CaPd2Sn (R-3m), +3% uniaxial strain along [1-100]; MVS; average DOS within approximately ±0.2 eV of the Fermi level 0.482 states/eV per atom; Fermi-surface average of vF 7.341 10⁵ m/s
SrCd2Bi2 (P-3m1, No. 164); DFT-PBEsol; average DOS within approximately ±0.2 eV of the Fermi level 0.060 states/eV per atom; G_Hill 12.45 GPa; Hill-averaged Young's modulus 33.59 GPa; C11 66.39 GPa; C12 28.73 GPa; C13 23.08 GPa
InGa4PBi4 (R3m, No. 160), lattice parameters set to InGa4PSb4 values; optB88-vdW; average DOS within approximately ±0.2 eV of the Fermi level 0.124 states/eV per atom
BaSbAs (P3m1); DFT-r2SCAN; average DOS within approximately ±0.2 eV of the Fermi level 0.186 states/eV per atom; ħω_p (directional average) 2.550 eV; ab-plane unscreened plasma frequency 3.030 eV; intraband plasma frequency ωp (E ∥ c) 1.071 eV; mean ρ0 × λ over crystal directions 60.91 10⁻¹⁶ Ω m²; ρλ perpendicular to the c-axis 44.40 10⁻¹⁶ Ω m²
ScIn3 (I4/mmm, No. 139); DFT-PBEsol; average DOS within approximately ±0.2 eV of the Fermi level 0.561 states/eV per atom; Fermi-surface average of vF 6.682 10⁵ m/s; ħω_p (directional average) 5.691 eV; ab-plane unscreened plasma frequency 5.537 eV; intraband plasma frequency ωp (E ∥ c) 5.988 eV; mean ρ0 × λ over crystal directions 10.91 10⁻¹⁶ Ω m²
Nb4Ta3Mo2 (P-3m1, No. 164), lattice parameters set to Nb4W3Mo2 values; HISS; average DOS within approximately ±0.2 eV of the Fermi level 0.794 states/eV per atom
Ga4BAs3Sb2 (R3m), on the lattice of Al4BAs3Sb2; WC; average DOS within approximately ±0.2 eV of the Fermi level 0.053 states/eV per atom
WTi3N4 (Pmm2); LDA+SOC; average DOS within approximately ±0.2 eV of the Fermi level 0.729 states/eV per atom; maximum local spin moment 0.000 Bohr magnetons
IrPt (Pmma, No. 51); DFT-PBEsol; average DOS within approximately ±0.2 eV of the Fermi level 1.575 states/eV per atom
HfCuIn (P63mc); WC; average DOS within approximately ±0.2 eV of the Fermi level 0.260 states/eV per atom
Rh2ZnIn (P4/mmm, No. 123), (110)-plane biaxial strain: -2%; DFT-HSE06; average DOS within approximately ±0.2 eV of the Fermi level 0.258 states/eV per atom; Fermi-surface average of vF 7.671 10⁵ m/s; elastic strain energy 13.56 meV/atom; avg. in-plane stress (+ = tension) -7.610 GPa
TaNi (P4/mmm, No. 123), lattice parameters set to TaPt values; WC; average DOS within approximately ±0.2 eV of the Fermi level 1.007 states/eV per atom; Fermi-surface average of vF 3.889 10⁵ m/s; maximum local spin moment 0.000 Bohr magnetons
MgPtSi (P4/nmm, No. 129), lattice parameters set to MgNiSi values; DFT-r2SCAN; average DOS within approximately ±0.2 eV of the Fermi level 0.356 states/eV per atom
Ta2Mo (P-3m1, No. 164); DFT (LDA); average DOS within approximately ±0.2 eV of the Fermi level 0.957 states/eV per atom
TiTa2Nb3 (P4/mmm, No. 123), -1.5% [110] uniaxial strain; DFT-PBEsol; average DOS within approximately ±0.2 eV of the Fermi level 1.619 states/eV per atom; elastic strain energy 1.128 meV/atom; axial stress under uniaxial loading (tensile positive) -1.593 GPa
Ca2RhNiZn (Imm2, No. 44); v2-sregTM; average DOS within approximately ±0.2 eV of the Fermi level 0.457 states/eV per atom